formula  space group  system  theory  result
MnCo3PtNi3  Pmm2  copper substitutional on cobalt (next to 4 Co, 2 Mn, 4 Ni and 2 Pt), 1 out of 12  vdW-DF2  density of states within about 0.4 eV of the Fermi energy 1.412 states/eV per atom; spin polarization near EF -15.93 %; M_tot per cell 33.43 Bohr magnetons; largest on-site spin moment 2.769 Bohr magnetons
NbMo5  C2/m  -  HSE06  density of states within about 0.4 eV of the Fermi energy 0.450 states/eV per atom
Pu2ZnPd3  R-3m  -  r2SCAN  density of states within about 0.4 eV of the Fermi energy 1.202 states/eV per atom; spin polarization near EF 72.44 %; largest on-site spin moment 5.499 Bohr magnetons
Ba4Fe3PbO12  Im-3m  -  PBEsol  density of states within about 0.4 eV of the Fermi energy 0.252 states/eV per atom; largest on-site spin moment 2.915 Bohr magnetons